Computed values

| Crystal | Space group | Method | Result |
|---|---|---|---|
| TiSn2S2Se4 | C2/m, #12 | HSE06+D3 | volume 24.4 Å³ per atom |
| Ti7Nb3 | C2/m | DFT (PBEsol) | lowest optical phonon at the zone centre (negative if imaginary) 51.46 cm⁻¹ |